First-principles data

When the gas-phase dissociation NHSiMe3⁺ (rearranged) → (CH3)2SiNH⁺ + CH3 (parent molecule: trimethylsilylaminyl radical) is calculated with ωB97M-V//ωB97X-D3(BJ) (remark: not checked against measurements), the dissociation energy D_0 is 4.45 eV.
We ran ωB97M-V//ωB97X-D3(BJ) on the gas-phase dissociation ZrCpF⁺ → ZrCp⁺ + F (remark: not checked against measurements) and found that its dissociation energy D_0 is 6.34 eV.
When TiF(OH)⁻(g) → TiF⁻(g) + OH(g) is calculated with ωB97M-V//ωB97X-D3(BJ) (remark: not checked against measurements), the dissociation energy D_0 is 4.99 eV.
When the gas-phase unimolecular decomposition of the CF2Cl2 cation to CF2Cl + Cl⁺ is calculated with ωB97M-V//ωB97X-D3(BJ) (remark: not checked against measurements), the dissociation energy D_0 is 4.90 eV.